Within HSE06, Sn at the Pb position in orthorhombic Ca1 Pb1 Sr1 (space group Pnma, no. 62) (1 out of 8) is found to have a calculated widest gap near the Fermi level of 0.655 eV and a calculated gap between filled and empty levels of 0.655 eV.
The (110) face of tetragonal Sc1 Y2 Zn1 (space group P4mm, no. 99) (film 12.1 angstroms in thickness) was studied in HSE06, where its density of states within about 0.2 eV of the Fermi level equals 0.994 states/eV per atom.
Within HSE12s, the (001) face of tetragonal holmium orthovanadate (space group I41/a, no. 88) (film 11.1 angstroms in thickness) is found to have an electron affinity of 4.08 eV.
Within HSE06, the (110) face of cubic O6 Pb1 Ra2 Te1 (space group Fm-3m, no. 225) (film 6.2 angstroms in thickness) is found to have a calculated smallest direct gap of 3.917 eV.
A thin (110)-oriented layer of Cu1 Pd2 V1 (film thickness ~8 Å) was studied in SG4, where its work function equals 4.56 eV.
Within LDA, Au at the Co position (next to 6 Co and 6 Ru) in rhombohedral Co2 Ir1 Ru2 (space group R3m, no. 160) (with 25% gold) is found to have a density of states within about 0.4 eV of the Fermi level of 1.307 states/eV per atom, a spin polarisation near the Fermi level of -4.03 % and a largest spin moment on one atom of 0.973 μB.
cubic Bi2 Mg6 N1 (space group Fm-3m, no. 225) was studied in LAK, where its volume equals 20.8 Å³ per atom.
Co at the Mo position in trigonal dimolybdenum carbide (space group P-31m, no. 162) (1 out of 18) was studied in HSE06, where its density of states within about 0.4 eV of the Fermi level equals 0.466 states/eV per atom.
A thin (100)-oriented layer of Ru2 Si2 Yb1 (film thickness ~8 Å) was studied in PBEsol (remark: doubtful), where its density of states within about 0.2 eV of the Fermi level equals 1.893 states/eV per atom.
The (10-11) face of rhombohedral Au4 In2 Sb1 (space group R-3m, no. 166) (film 9.3 angstroms in thickness) was studied in PBEsol (remark: doubtful: the cells may differ in a second way, such as a distortion that only some of them made, so their differences needn't come from the stated change), where its surface energy equals 0.54 J/m².
Within BEEF-vdW, the (110) face of orthorhombic C2 Ge2 Si3 Sn1 (space group Fmm2, no. 42) (film 12.3 angstroms in thickness) (remark: doubtful: it includes the strain energy of another functional's geometry) is found to have a surface energy of 0.80 J/m².
Within r²SCAN+D3(BJ), the (11-20) face of rhombohedral F6 Pd1 Zn1 (space group R-3, no. 148) (film 10.0 angstroms in thickness) is found to have a surface energy of 0.90 J/m².